{"formula": "tetragonal SrNbO₃", "xc": "PBEsol+DMFT", "largest long-lived d-shell local moment in the paramagnetic state [μ_B]": 0.157, "maximum short-time (τ = 0) d-shell moment [μ_B]": 1.493, "mass enhancement m*/m": 1.225}
{"formula": "Al₂VAsO₈", "sg": "No. 216", "xc": "PBEsol+DMFT", "largest long-lived d-shell local moment in the paramagnetic state [μ_B]": 0.000, "maximum short-time (τ = 0) d-shell moment [μ_B]": 1.474}
{"formula": "CoSbS", "sg": "No. 31", "case": "on the lattice of CoAsS", "xc": "PBEsol+DMFT", "largest long-lived d-shell local moment in the paramagnetic state [μ_B]": 0.034, "maximum short-time (τ = 0) d-shell moment [μ_B]": 1.283, "mass enhancement m*/m": 1.160}
{"formula": "Mg₂NiAl₃", "sg": "No. 194", "xc": "PBEsol+DMFT", "largest long-lived d-shell local moment in the paramagnetic state [μ_B]": 0.029, "maximum short-time (τ = 0) d-shell moment [μ_B]": 0.941, "mass enhancement m*/m": 1.043}
{"formula": "CsCl-type ZnMn", "case": "on the lattice of TaMn", "xc": "PBEsol+DMFT", "largest long-lived d-shell local moment in the paramagnetic state [μ_B]": 3.241, "maximum short-time (τ = 0) d-shell moment [μ_B]": 3.422}
{"formula": "SrIrRh", "sg": "No. 74", "xc": "PBEsol+DMFT", "largest long-lived d-shell local moment in the paramagnetic state [μ_B]": 0.120, "maximum short-time (τ = 0) d-shell moment [μ_B]": 1.161, "mass enhancement m*/m": 1.114}
{"formula": "MnCr2S4", "sg": "P-1", "xc": "PBEsol+DMFT", "largest long-lived d-shell local moment in the paramagnetic state [μ_B]": 4.474, "maximum short-time (τ = 0) d-shell moment [μ_B]": 4.538}
{"formula": "Mg₃Ru", "sg": "No. 194", "xc": "PBEsol+DMFT", "largest long-lived d-shell local moment in the paramagnetic state [μ_B]": 0.140, "maximum short-time (τ = 0) d-shell moment [μ_B]": 1.273, "mass enhancement m*/m": 1.186}
{"formula": "WRu3O8", "sg": "Immm", "xc": "PBEsol+DMFT", "largest long-lived d-shell local moment in the paramagnetic state [μ_B]": 0.464, "maximum short-time (τ = 0) d-shell moment [μ_B]": 1.537, "mass enhancement m*/m": 1.519}
{"formula": "CaRh₄P₃", "sg": "No. 123", "xc": "PBEsol+DMFT", "largest long-lived d-shell local moment in the paramagnetic state [μ_B]": 0.033, "maximum short-time (τ = 0) d-shell moment [μ_B]": 1.189, "mass enhancement m*/m": 1.089}
{"formula": "LaRuRh", "sg": "No. 74", "xc": "PBEsol+DMFT", "largest long-lived d-shell local moment in the paramagnetic state [μ_B]": 0.130, "maximum short-time (τ = 0) d-shell moment [μ_B]": 1.573, "mass enhancement m*/m": 1.183}
{"formula": "TiGaSi", "sg": "No. 63", "case": "+1.6% uniaxial strain along [010]", "xc": "PBEsol+DMFT", "largest long-lived d-shell local moment in the paramagnetic state [μ_B]": 0.111, "maximum short-time (τ = 0) d-shell moment [μ_B]": 1.637, "mass enhancement m*/m": 1.128}
{"formula": "Al₂ScPd₂", "sg": "No. 12", "xc": "PBEsol+DMFT", "largest long-lived d-shell local moment in the paramagnetic state [μ_B]": 0.014, "maximum short-time (τ = 0) d-shell moment [μ_B]": 0.724, "mass enhancement m*/m": 1.007}
{"formula": "VGe2I6", "sg": "C2/m", "xc": "PBEsol+DMFT", "largest long-lived d-shell local moment in the paramagnetic state [μ_B]": 3.005, "maximum short-time (τ = 0) d-shell moment [μ_B]": 3.092}
{"formula": "Ta2NbN3", "sg": "Cm", "xc": "PBEsol+DMFT", "largest long-lived d-shell local moment in the paramagnetic state [μ_B]": 0.000, "maximum short-time (τ = 0) d-shell moment [μ_B]": 1.567, "mass enhancement m*/m": 1.030}
{"formula": "Zr₂MoMg", "sg": "No. 123", "xc": "PBEsol+DMFT", "largest long-lived d-shell local moment in the paramagnetic state [μ_B]": 0.091, "maximum short-time (τ = 0) d-shell moment [μ_B]": 1.722, "mass enhancement m*/m": 1.039}